Simulation summary

[r2SCAN+D3(BJ)] InBP2 (R3m), neutral P vacancy (4-fold site), 28-atom cell: DOS within ~0.4 eV of EF = 0.119 states/eV per atom
[PBEsol] VTiO4 (Cmmm): DOS within ~0.4 eV of EF = 0.433 states/eV per atom, spin polarisation near the Fermi level = 86.33 %, max. atomic spin moment ms = 0.916 μ_B
[PBE] Ti2Ni2GeSi (Pmn21): DOS within ~0.4 eV of EF = 0.533 states/eV per atom
[PBE] Ni2Fe3Mn (P4/mmm), copper incorporated on the nickel sublattice (Cu_Ni), 25% Cu (remark: doubtful): DOS within ~0.4 eV of EF = 0.946 states/eV per atom, spin polarisation near the Fermi level = -14.53 %, M_tot per cell = 12.38 μ_B, max. atomic spin moment ms = 2.635 μ_B